Calculated properties

compound & system & theory & remark & result \\
\hline
the gas-phase ligand exchange TaH(CH3O)4 + SiH4 → TaH2(CH3O)3 + SiH3OCH3 & - & ωB97M-V//ωB97X-D3(BJ) & not checked against measurements & ΔH_rxn at 298 K 64.3 kJ mol⁻¹; Gibbs free energy of reaction at 100 °C and 1 bar 49.8 kJ mol⁻¹; Gibbs free energy of reaction at 200 °C and 1 bar 45.6 kJ mol⁻¹; Gibbs free energy of reaction at 300 °C and 1 bar 41.3 kJ mol⁻¹; Gibbs free energy of reaction at 400 °C and 1 bar 37.0 kJ mol⁻¹ \\
the gas-phase protolysis TiF4 + CH3SH → Ti(CH3S)F3 + HF & - & r²SCAN-D4//ωB97X-D3(BJ) & the same calculation in ωB97M-V missed its lab check on transition metals' reaction enthalpies & ΔH_rxn at 298 K 79.6 kJ mol⁻¹ \\
gas-phase proton-transfer reaction SiHCl2I + HI → SiCl2I2 + H2 & - & r²SCAN-D4//ωB97X-D3(BJ) & - & ΔH_rxn at 298 K -60.8 kJ mol⁻¹ \\
gas-phase addition MoO2(acac)2 + SiH2Cl2 → MoO(SiH2ClO)(acac)2Cl & acac: acetylacetonate & r²SCAN-D4//ωB97X-D3(BJ) (ωB97X-V for some structures) & not checked against measurements & ΔH_rxn at 298 K -11.0 kJ mol⁻¹ \\
gas-phase proton-transfer reaction GeH4 + CH3CH2OH → GeH3OCH2CH3 + H2 & - & CCSD(T)//ωB97X-D3(BJ) & - & ΔH_rxn at 298 K -14.9 kJ mol⁻¹ \\
gas-phase silylation Cu(iPr-amd) + SiHCl3 → Cu(SiCl3) + HiPr-amd & HiPr-amd: N,N'-diisopropylacetamidine, iPr-amd: N,N'-diisopropylacetamidinate & PBE0-D3(BJ)//ωB97X-D3(BJ) & not checked against measurements & ΔH_rxn at 298 K -28.6 kJ mol⁻¹ \\
the gas-phase ligand exchange Ru(Me-amd)2(CO)2 + SiH2I2 → Ru(Me-amd)I(CO)2 + SiH2IN(C(CH3)(NCH3))(CH3) & Me-amd: N,N'-dimethylacetamidinate & r²SCAN-D4//ωB97X-D3(BJ) (ωB97X-V for some structures) & not checked against measurements & ΔH_rxn at 298 K -8.1 kJ mol⁻¹ \\
gas-phase proton-transfer reaction WH(O)F3 + H2 → WH2(O)F2 + HF & - & PW6B95-D3(BJ)//ωB97X-D3(BJ) & the same calculation in ωB97M-V missed its lab check on transition metals' reaction enthalpies & ΔH_rxn at 298 K 107.0 kJ mol⁻¹ \\